Computed values

| crystal | symmetry | system | method | remark | result | experiment |
|---|---|---|---|---|---|---|
| orthorhombic N₂O | Pnma, #62 | - | rev-vdW-DF2 | - | calculated least direct gap 5.93 eV | - |
| Ni2SiO4 | Imma | - | r²SCAN+U | - | shear modulus 101 GPa; Young's modulus 261 GPa | Ni2SiO4 (olivine, Pnma): shear modulus = 80.7 GPa (single crystal, 298 K, Hill average of single-crystal constants, Brillouin scattering) |
| triclinic Ba₁₂Sr₄Ca₇Mo₈O₄₅(BO₃) | P1, #1 | - | HSE06 | - | energy of formation -2.7 eV per atom | - |
| monoclinic PbMgGa₂O₄(OH)₄ | Pm, #6 | - | HSE06+D3 | - | energy of formation -1.5 eV per atom | - |
| tetragonal Na₂Si₂O₅ | I4̄c2, #120 | - | r²SCAN | - | mean surface energy of the equilibrium shape 0.45 J/m²; share of the equilibrium shape on its main form of face 78 %; flatness of the equilibrium shape 1 | - |
| Nb12Si11B | Amm2 | - | GGA-PBEsol | - | net moment 0.0 μB per atom | - |
| monoclinic Ca₃GeSe₃S | P2₁, #4 | - | r²SCAN+rVV10 | - | bulk modulus 49 GPa | - |
| hexagonal FeWN₂ | P6̄m2, #187 | - | r²SCAN | - | net moment 1.0 μB per atom | - |
| Ba2Y3Te6 | C2/m | - | r²SCAN+rVV10 | - | density 5.32 g/cm³; energy above competing phases 28 meV/atom; cohesive energy 4.78 eV/atom; states at Fermi level 0.30 per eV per atom | - |
| monoclinic GdCd₇Zn₈AsTe₇Se₈ | Cm, #8 | - | r²SCAN+rVV10 | - | energy of formation -0.7 eV per atom | - |
| Y2Ni2O7 | Fd-3m | ion: Cu, by: interstitial, directions: 1 | a search for hops corrected in HSE06 (with a learned potential, which alone relaxed some or all structures) | - | migration barrier for interstitial Cu along the easiest path, by HSE06 2.48 eV | - |
| tetragonal VMo₉As₈ | P4/m, #83 | (210) face | GGA-PBEsol | - | surface energy 1.6 J/m² | - |
| hexagonal Ni₆IrCu | P6̄m2, #187 | - | r²SCAN | - | shear modulus 86 GPa; Young's modulus 229 GPa | - |
| hexagonal RbCuTe | P6₃/mmc, #194 | - | r²SCAN | - | volume 31 Å³ per atom | - |
| orthorhombic SbC₂N₂F₅ | Cmcm, #63 | - | r²SCAN+rVV10 | - | bulk modulus 13 GPa | - |
| cubic RbPb₂₆Se₂₆F | Fm3̄m, #225 | - | HSEsol | - | net moment 0.0 μB per atom | - |
| trigonal Li₇ScHf₂N₆ | P3̄1m, #162 | - | r²SCAN | - | volume 9 Å³ per atom | - |
| orthorhombic TaNb₂Re₃ | Cmmm, #65 | - | r²SCAN | - | volume 16 Å³ per atom | - |
| CsAlOTe | Cmcm | - | HSE06 | - | calculated least direct gap 3.23 eV; calculated band gap with spin-orbit coupling 3.02 eV | - |
| trigonal ScSiTe | P3̄m1, #164 | - | r²SCAN | - | volume 25 Å³ per atom | - |
| trigonal Bi₁₄GeTcAs₈S₁₂ | P3m1, #156 | - | r²SCAN+rVV10 | - | volume 26 Å³ per atom | - |
| NiCu6Ge | P4/mmm | (112) surface | r²SCAN | on (112), next to Cu and Ni | energy of H2's fragments side by side in r2SCAN -1.13 eV | - |
| orthorhombic Bi₂HgO₂SeS | Pmm2, #25 | - | HSE06 | - | calculated least direct gap 1.85 eV | - |
| orthorhombic BaLaAgTe₃ | Cmcm, #63 | - | r²SCAN+rVV10 | - | bulk modulus 37 GPa | - |